Crystal	Space group	Method	Average Bader charge of Cu [e]	Average Bader charge of Ag [e]	Average Bader charge of Au [e]
orthorhombic CuAgAu14	Amm2	r²SCAN	0.39	0.26	-0.05